Computed values

Crystal  Space group  System  Functional  Result
VAs2O6  P-31m  start: HSE06  G0W0@HSE06  QP energy gap Eg from HSE06-based G0W0 2.99 eV; minimum spin-conserving direct band gap (HSE06+G0W0) 3.04 eV; splitting between majority- and minority-spin conduction band edges in HSE06-based G0W0 0.00 eV; energy separation between spin-up and spin-down valence band maxima from one-shot GW on HSE06 0.00 eV
perovskite BaZrS3  Pnma  -  HSEsol  formation energy -2.1 eV/atom
ZnBe2Si3N6  C2  -  DD-RSH-CAM with spin-orbit coupling  calculated difference between the lowest direct and fundamental band gaps (E_dir − Eg) in DD-RSH-CAM 0.00 eV
TiGeO3  R-3  -  HSE06  calculated band gap Eg 2.0 eV